Computed values

Formula	Case	Theory	Remark	Lower-bound log10 uptake selectivity (rate on bare Si over rate on SiOCH) at 400 °C	Lower-bound log10 uptake selectivity (rate on bare Si over rate on SiOCH) at 500 °C	Lower-bound log10 uptake selectivity (rate on bare Si over rate on SiOCH) at 600 °C	Upper limit on the base-10 logarithm of the ratio of precursor uptake rates on bare silicon versus SiOCH at 400 °C	Upper limit on the base-10 logarithm of the ratio of precursor uptake rates on bare silicon versus SiOCH at 500 °C	Upper limit on the base-10 logarithm of the ratio of precursor uptake rates on bare silicon versus SiOCH at 600 °C
bare Si(100), with buckled dimers (p(2×2)) versus methylated amorphous SiO2 (a model of SiOCH), with 2.8 Si-CH3 and 1.4 OH per nm²	initial uptake of B2H6 with no inhibitor, precursor at 10 Pa	transition-state theory on optB88-vdW//r2SCAN+rVV10 (no better than guessing on published processes)	r2SCAN+rVV10 missed its lab check on sticking probabilities; first steps on ideal surfaces, not a film's selectivity; one patch of a glass that a learned potential made; the limits are for a further step that takes 1 s or no time; the slab may have a lower form; this approach missed its lab check on selectivity; uptake on bare Si may be too low	4.4	2.1	0.4	7.0	6.0	5.2